First-principles data

amorphous Ga-Zn mixed oxide with a molar Ga-to-Zn ratio of 1:5, O atom (neighbours Ga at 1.80 Å (which has 3 O), Zn at 2.06 Å (4 O), Zn at 2.11 Å (4 O), Zn at 2.16 Å (4 O); 2.41 Å from the defect) at an O vacancy (charge +2; the missing O was bonded to 2 Ga and 1 Zn; nearest metals Ga at 1.9 Å, Zn at 2.2 Å, Zn at 3.3 Å, Zn at 3.5 Å and Zn at 3.5 Å) | LAK with a full core hole on r2SCAN geometries (remark: such values missed their lab check; a learned potential made the glass; includes a lasting rearrangement of the glass) | O K-edge absorption onset shift relative to the same atom without the defect: -1.30 eV | shift in the center of gravity of the O K-edge absorption relative to the same atom without the defect: -0.05 eV
Mn diffusion along the Σ7 (21-30)[0001] symmetric tilt grain boundary in hcp Ru | r²SCAN (remark: this method missed its lab check; may depend on the cell's width) | minimum activation energy over directions, referenced to bulk diffusion: -2.43 eV | effective boundary activation energy with segregation, Qgb + E_seg, minus the bulk activation energy (lowest-Q direction): -3.15 eV
amorphous In-Zn mixed oxide with a molar In-to-Zn ratio of 1:5, O atom (bonded to 1 In and 3 Zn; 2.90 Å from the defect) at an O vacancy (charge 0; the missing O was bonded to 2 In and 2 Zn; nearest metals In at 1.5 Å, Zn at 2.0 Å, In at 2.5 Å, Zn at 2.5 Å and Zn at 3.3 Å) | HSE06 on r2SCAN geometries (remark: such values missed their lab check; a learned potential made the glass; includes a lasting rearrangement of the glass) | C_Q(¹⁷O): -3.22 MHz
polar orthorhombic (Pca21) ZrO₂ with Si on 3.12% of the cation sites and Ti on 3.12% of the cation sites, fully relaxed, single Zr₃₀SiTiO₆₄ SQS | HSE (remark: not checked against measurements; the polar phase is strongly distorted) | theoretical Eg (counting any defect levels): 5.00 eV
vacuum-separated Hf₀.₅Zr₀.₅O₂ (001) slab containing 6 cation planes and constructed from the antipolar orthorhombic structure (space group Pbca), indexed on a 10.0 × 5.2 × 5.1 Å cell, Hf and Zr in alternate planes, bare, doped with 2 N for O and 1 O vacancy per 53 Å² cell, dopants in the middle layers | r2SCAN+rVV10 (remark: not checked against measurements; the doped film is only metastable; includes a lasting rearrangement of the host; includes a rearrangement of a face) | N solution energy E_sol (NH₃ as source, H₂O as by-product): 3.113 eV per N | absolute change on doping in the vacuum-level difference between the two faces: 0.47 eV
bilayer GaSe-type In₂SeTe, AbbA BccB stacking, top layer flipped relative to the bottom one so that Te faces Te, top layer Te-In-In-Se from the bottom, stacking listed bottom to top, anions in uppercase | rev-vdW-DF2 with spin-orbit coupling (remark: not checked against measurements) | electrostatic potential offset Δφ of the upper layer relative to the lower (averaged over atomic positions): -38.5 mV
the reaction O3* → O2* + O* on Ir(111) precovered with 2.5 Me-amd per nm², 1.61 nm² cell, Me-amd: N,N'-dimethylacetamidinate | harmonic transition-state theory on optB88-vdW//rev-vdW-DF2 (remark: the same calculation in rev-vdW-DF2 missed its lab check on clean surfaces' barriers; an adsorbed state may be short-lived; no saddle was found on the path; may be too fast, as any rise to the separated fragments isn't counted) | common logarithm of the rate constant of the back reaction in s⁻¹ per site, at 300 °C and unit coverages: -5.2
tetragonal strontium titanate, Ir at the Ti position (Ir_{Ti}), charge +1, spin 1, about C1 symmetry, nucleus: Ir with 6 O at 1.88 to 1.98 Å, part of the defect and with the most spin | HSE (remark: some of the distortion may be the host's own) | atomic spin population (Voronoi partitioning): 1.168 electrons | PAW-sphere s spin population of the atom: 0.066 electrons | p-projected spin magnetization within the atom's PAW sphere: 0.007 electrons | atomic d spin population ρd (PAW sphere): 1.188 electrons | atomic f spin population ρf (PAW sphere): -0.001 electrons
interfacial diffusion of Ta at the Mo(110)/β-Si₃N₄(0001) coincidence interface, lattices matched 15:2 by surface cells, in-plane rotation 19.5°, Si₃N₄ lattice strained to fit by 3.6% and 1.5% | RPBE (remark: the same calculation in r2SCAN missed its lab check; an idealized interface) | Arrhenius activation energy for diffusion along [1̄11], including any point-defect formation term: 3.69 eV | Arrhenius activation energy for diffusion along [11̄2], including any point-defect formation term: 3.69 eV | minimum activation energy over directions, referenced to bulk diffusion: -0.33 eV | effective boundary activation energy with segregation, Qgb + E_seg, minus the bulk activation energy (lowest-Q direction): -0.69 eV
gas-phase reaction CuCl + CH₃CH₂OH → Cu(CH₃CH₂O) + HCl | ωB97X-D3(BJ) | Cu-O distance (new bond, first product): 1.80 Å | MBO of the newly formed Cu–O bond in product 1: 0.84 | Hirshfeld charge of Cu in the first product: 0.42 e | new H–Cl bond length in the second product: 1.28 Å | MBO(H–Cl) for the new bond in the second product: 0.99
bare β-Ga2O3(010), F atom (bonded to Ga of the surface) of reacted MoF6 (split into F4Mo (on Ga and O) and 2 × F (on Ga)), coverage 0.73 per nm² | r2SCAN on r2SCAN+rVV10 geometries (remark: the surface is metastable, as it has a lower form; other products may be lower) | Bader effective charge of fluorine in the ground state: -0.74 e | final-state partial charge on F from Bader analysis, including the charge of the core hole: 0.02 e | Bader electrons gained by the adsorbate upon core-hole creation (overestimates the charge transfer): 0.22
ZrB2 (space group P6/mmm), Pd on Zr's site | r²SCAN (remark: not checked against measurements; may not be converged with the cell's size) | dissolution energy of Pd with elemental bulk Pd and Zr as reference states: 5.08 eV